At the harmonic transition-state theory on r²SCAN+rVV10//rev-vdW-DF2 level, the decomposition of adsorbed HI to H and I adatoms on Si-terminated tetragonal-phase WSi2(112) already carrying 14.5 F adatoms per square nanometer (1.24 nm² cell) (remark: the same calculation in rev-vdW-DF2 missed its lab check on clean surfaces' barriers; the surface itself rearranges; the layer rearranges into a lower form than its reference; the layer has a lower arrangement that the search missed; counts from the reactant's rearranged layer; the top may be too high, as its layer is in a higher form than the reactant's; may include a further rebuilding of the surface) shows a log10 k_fwd (s⁻¹) at 200 °C of 7.1, a log10 k_fwd (s⁻¹) at 300 °C of 7.9 and a log10 k_fwd (s⁻¹) at 400 °C of 8.4.
At the harmonic transition-state theory on RPBE//rev-vdW-DF2 level, the elementary step CH3F* → CH3* + F* at the Si/Ti-terminated (0001) surface of Ti5Si3 (remark: the program warned about an electronic state) shows a log10 k_fwd (s⁻¹) at 200 °C of 7.3, a log10 k_fwd (s⁻¹) at 300 °C of 8.3, a log10 k_fwd (s⁻¹) at 400 °C of 9.1, a log10 k_b (s⁻¹ per site, unit coverages) at 300 °C of -19.9 and a log10 of the reactive sticking probability at 300 °C of -6.1.
According to harmonic transition-state theory on r²SCAN+rVV10//rev-vdW-DF2, the reaction Zr(CH3CH(CH2)CH3)Cp2Cl* + H* → ZrCp2Cl* + CH3CH(CH3)CH3* on Al-terminated D023-ZrAl3(110) (remark: the same calculation in rev-vdW-DF2 missed its lab check on barriers; the saddle is only one stage's, and another may be higher; DFT didn't follow the whole path) has a log10 of the forward rate constant in s⁻¹ at 200 °C, per site at unit coverages of -1.6, a log10 of the forward rate constant in s⁻¹ at 300 °C, per site at unit coverages of 1.0, a log10 of the forward rate constant in s⁻¹ at 400 °C, per site at unit coverages of 2.8 and a log10 k_b (s⁻¹ per site, unit coverages) at 300 °C of -7.2.
At the harmonic transition-state theory on r²SCAN+rVV10//rev-vdW-DF2 level, the Ir(CH2CCH2)* → Ir* + CH2CCH2* step on an IrSi(011) surface (b < a < c) terminated by Si and precovered with 16.5 Si atoms per nm² (1.57 nm² cell) (remark: the same calculation in rev-vdW-DF2 missed its lab check on clean surfaces' barriers; the surface itself rearranges; the barrier may be too low, as DFT didn't follow the whole path) shows a log10 k_fwd (s⁻¹) at 200 °C of 4.3, a log10 k_fwd (s⁻¹) at 300 °C of 6.0, a log10 k_fwd (s⁻¹) at 400 °C of 7.3 and a log10 k_b (s⁻¹ per site, unit coverages) at 300 °C of -5.7.
At the harmonic transition-state theory on r²SCAN+rVV10//rev-vdW-DF2 level, the reaction Rh(cyclo[CH2CHCHCHCHCH])(EtCp)* → Rh(EtCp)* + cyclo[CH2CHCHCHCHCH]* on Rh(100) (remark: the same calculation in rev-vdW-DF2 missed its lab check on barriers; an adsorbate's ring lies on the surface, and has nearly left its metal; the barrier may be far too high, as the path may not begin at the reactant's lowest pose) shows a log10 k_fwd (s⁻¹) at 200 °C of 3.0, a log10 k_fwd (s⁻¹) at 300 °C of 4.7 and a log10 k_fwd (s⁻¹) at 400 °C of 5.9.
At the harmonic transition-state theory on optB88-vdW//rev-vdW-DF2 level, the reaction CH3C(CH2)NC(CH3)NCH(CH2)CH2* → CH2CH(CH2)NC(CH3)NC(CH2)CH2* + H* on Al-terminated NiAl(100) (remark: the same calculation in rev-vdW-DF2 missed its lab check on barriers) shows a log10 k_fwd (s⁻¹) at 200 °C of 7.1, a log10 k_fwd (s⁻¹) at 300 °C of 8.2, a log10 k_fwd (s⁻¹) at 400 °C of 8.9 and a log10 k_b (s⁻¹ per site, unit coverages) at 300 °C of 2.5.
At the harmonic transition-state theory on RPBE//rev-vdW-DF2 level, the reaction SiH3CH3* → CH3* + SiH3* on Si-terminated PtSi(011) (axes b < a < c) precovered with 5.1 F per nm² (1.58 nm² cell) (remark: it may split as it lands; the reactant is unbound in this method, so this means little) shows a log10 k_fwd (s⁻¹) at 200 °C of -13.9, a log10 k_fwd (s⁻¹) at 300 °C of -9.4 and a log10 k_fwd (s⁻¹) at 400 °C of -6.2.
At the harmonic transition-state theory on r²SCAN+rVV10//rev-vdW-DF2 level, the step Al(C2H5)2* → Al(C2H5)* + C2H5* on the θ phase of CuAl2, (101) facet, Al/Cu-terminated (remark: the same calculation in rev-vdW-DF2 missed its lab check on barriers) shows a log10 k_fwd (s⁻¹) at 200 °C of 9.7, a log10 k_fwd (s⁻¹) at 300 °C of 10.1, a log10 k_fwd (s⁻¹) at 400 °C of 10.4 and a log10 k_b (s⁻¹ per site, unit coverages) at 300 °C of 7.2.